Computed values

dissociation step *RuO(CH₂CHCH₂) → *RuO + *CH₂CHCH₂ on the (0001) facet of Ru; rev-vdW-DF2; length of the breaking Ru-C bond in the transition state 3.55 Å; imaginary frequency of the transition state (magnitude, rigid slab) 23 cm-1; net charge on the adsorbate at the saddle point (Bader partitioning) -0.83 e; zero-point energy correction to the forward activation energy -0.03 eV
elementary reaction Ru(CH₃C(CH₂)C(CH₂)CH₂)(CO)₃* → Ru(CO)₃* + CH₃C(CH₂)C(CH₂)CH₂* on the Al termination of RuAl(100); rev-vdW-DF2; length of the breaking Ru-C bond in the transition state 2.52 Å; imaginary frequency of the transition state (magnitude, rigid slab) 47 cm-1; net charge on the adsorbate at the saddle point (Bader partitioning) -2.80 e; zero-point energy correction to the forward activation energy -0.01 eV
reaction Ru(tmm)(CO)3* → Ru(tmm)(CO)2* + CO* on Ru/Si-terminated CsCl-type RuSi(110), tmm: trimethylenemethane; rev-vdW-DF2 (remark: the saddle is mainly another motion than the bond's breaking); length of the breaking Ru-C bond in the transition state 1.93 Å; imaginary frequency of the transition state (magnitude, rigid slab) 24 cm-1; net charge on the adsorbate at the saddle point (Bader partitioning) -0.30 e; zero-point energy correction to the forward activation energy -0.03 eV